r²SCAN run on InSbSeTe2, freestanding sheet finished: conduction-band effective mass = 0.30 mₑ
GGA-PBEsol run on MoNa2O6Sn (R-3, no. 148) finished: conduction-band effective mass = 0.78 mₑ
r²SCAN+D3(BJ)-ATM run on Cd3MgO6Zn2 (P31m, no. 157) finished: conduction-band effective mass = 0.17 mₑ
GGA-PBE run on AlInN4Sc2 (R-3m, no. 166), (0001) biaxial strain, ε = -1.2% finished: conduction-band effective mass = 0.50 mₑ
GGA-PBEsol run on GeO8Si2Sn (Imm2, no. 44) finished: conduction-band effective mass = 0.31 mₑ
GGA-PBE run on AlO6ScY2 (P4/mmm, no. 123) finished: conduction-band effective mass = 0.50 mₑ
GLLB-SC run on Cd5HgS6 (P3m1, no. 156), [0001], [11-20] shear strain component = +3.38% finished: conduction-band effective mass = 0.15 mₑ
r²SCAN+rVV10 run on S3SeSn2 (Cm, no. 8), P = 1.5 GPa (remark: doubtful) finished: conduction-band effective mass = 0.33 mₑ
LDA run on ClO4Tl (F-43m, no. 216), (001) biaxial strain, ε = -1.5% finished: conduction-band effective mass = 0.75 mₑ
GGA-PBEsol run on LaScO3 (P3m1), at 3 GPa finished: conduction-band effective mass = 1.02 mₑ
r²SCAN run on GaN8Sc5Y2 (C222, no. 21) finished: conduction-band effective mass = 0.28 mₑ
GGA-PBEsol run on AsFK4 (R-3m, no. 166) (remark: doubtful: the gap is so narrow that the bands may be inverted) finished: conduction-band effective mass = 0.15 mₑ
GGA-PBEsol run on GaIn3N7Sc3 (R3m, no. 160), (0001) biaxial strain, ε = +1.5% finished: conduction-band effective mass = 0.30 mₑ
rVV10 run on GeO2Sn (P4mm, no. 99) finished: conduction-band effective mass = 0.31 mₑ
optB88-vdW run on NaLaHf2O6 (P4/mmm) finished: conduction-band effective mass = 1.43 mₑ
r²SCAN run on AlGa2N12Sc8Y (C2/m, no. 12) finished: conduction-band effective mass = 0.28 mₑ